r2SCAN run on trigonal C6Si2TiW3 (P31m) finished: density of electronic states g(E) within roughly 0.4 eV on either side of the Fermi level = 0.393 states/eV per atom